DFT results

CoGa3 (P4_2/mnm, #136), (100) facet, 12.5 Å film by GGA-PBE → surface energy σ 1.46 J/m²
IrNi3 (R-3m, #166) by GGA-PBE → magnetic moment 0.59 μB/atom
Ge2Sc2Te5 (P-3m1, #164), neutral v_Te center (next to 3 Ge and 3 Sc), 36-atom cell by rVV10 → computed widest DOS gap near the Fermi level EF 0.456 eV, computed energy gap between occupied and unoccupied states 0.456 eV
WMo3 (Immm, #71), Ta_Mo center (next to 6 Mo and 2 W), 16.7% Ta by rSCAN → mean density of states in a window of roughly ±0.4 eV centred on EF 0.482 states/eV per atom
Cd4SeTe3 (Cm, #8), (010) facet, 11.5 Å film by GGA-PBE → ionization potential 5.42 eV
HgCdS2 (Cm, #8) by r²SCAN → computed widest DOS gap near the Fermi level EF 0.584 eV, computed energy gap between occupied and unoccupied states 0.584 eV
LaCuCoGe2 (I-4m2, #119) by GGA-PBEsol → mean atomic volume 17.2 Å³/atom
Ga3PAsSb (P3m1, #156), (11-20) facet, 8.1 Å film by PBE+D3(BJ) → electron affinity (EA) 3.84 eV
HfSeTe (P3m1, #156), sheet, 1 layer by rev-vdW-DF2 → electron work function 4.95 eV
GeSi3 (P3m1), (11-20) surface, 9.6 Å film, hydrogen-capped by PBE0@PBE → electron affinity (EA) 2.79 eV
SnSSe (I4_1md, #109), neutral Se_i center, 24-atom cell, from the pure elements by GGA-PBEsol → ΔEf 1.10 eV
Pb2SSe (R-3m, #166), (11-20) facet, 8.5 Å film by revPBE → electron affinity (EA) 3.11 eV
Ga6AlInO12 (P1) by LDA → mean atomic volume 10.6 Å³/atom
HfN (P6_3/mmc, #194), neutral v_Hf center, under -3% of biaxial strain in the (0001) plane, 36-atom cell by GGA-PBE → average outward movement of the atoms coordinating the defect site 0.073 Å, greatest distance moved by any host atom 0.076 Å
Cr2AlAs (P2_1, #4) by GGA-PBEsol → mean atomic volume 13.0 Å³/atom
CsRbH4P2O8 (Pm, #6) by r²SCAN (remark: doubtful: it includes the strain energy of another functional's geometry) → formation energy referenced to the P21/m phases of CsH2PO4 and RbH2PO4 2.393 meV atom⁻¹